Si(100)-(2×1), with one Cl on each dimer atom, then modified (Cl replaced by F: 3.4 per nm²), recoil ejection of F from the surface, kick along the outward normal to the F atom, which has 1 F-Si bond to the surface and lies 0.42 Å below the highest atom, 1.18 nm² cell at 0 K, one trajectory after a recoil of 6.889 eV | r2SCAN molecular dynamics | rise in potential energy 6.74 fs into the simulation: 1.65 eV | rise in potential energy 14.9 fs into the simulation: 3.36 eV | rise in potential energy 25.32 fs into the simulation: 4.58 eV | rise in potential energy 36.3 fs into the simulation: 5.32 eV | rise in potential energy 52.45 fs into the simulation: 5.79 eV | rise in potential energy 71.13 fs into the simulation: 5.84 eV
bare W(110), one impact of a neutral 50 eV Ar atom, incident along the normal, on a line that passes 0.87 Å from W at the top and 0.84 Å from W 2.1 Å below the top, slab at 0 K, depths below the host's highest atom, negative above it | r2SCAN molecular dynamics (remark: one trajectory, not a mean) | rise in potential energy 0.8 fs into the simulation: -0.03 eV | rise in potential energy 5 fs into the simulation: 0.00 eV | rise in potential energy 9.2 fs into the simulation: 0.22 eV | rise in potential energy 13.4 fs into the simulation: 1.28 eV | rise in potential energy 17.7 fs into the simulation: 8.12 eV | rise in potential energy 22.9 fs into the simulation: 29.31 eV
bare (111) face of Pt, one impact of a neutral 6.8 eV Xe atom, incident at 30° from the normal, on a line that passes 1.18 Å from Pt at the top and 1.58 Å from Pt at the top, slab at 0 K, depths below the host's highest atom, negative above it | r2SCAN molecular dynamics (remark: one trajectory, not a mean) | rise in potential energy 123.2 fs into the simulation: 2.24 eV | rise in potential energy 159.2 fs into the simulation: 2.28 eV | rise in potential energy 195.2 fs into the simulation: 2.61 eV | rise in potential energy 225.2 fs into the simulation: 2.37 eV | rise in potential energy 291.2 fs into the simulation: 1.97 eV | rise in potential energy 327.2 fs into the simulation: 1.40 eV
pristine (-111) facet of m-HfO2, one impact of a neutral 25 eV Ar atom, incident along the normal, on a line that passes 0.80 Å from O 1.2 Å below the top and 1.59 Å from Hf 1.2 Å below the top, slab at 0 K, depths below the host's highest atom, negative above it | r2SCAN molecular dynamics (remark: one trajectory, not a mean) | rise in potential energy 36.4 fs into the simulation: 13.14 eV | rise in potential energy 52.4 fs into the simulation: 14.97 eV | rise in potential energy 101 fs into the simulation: 14.23 eV | rise in potential energy 131 fs into the simulation: 13.71 eV | rise in potential energy 146 fs into the simulation: 11.65 eV | rise in potential energy 176 fs into the simulation: 10.58 eV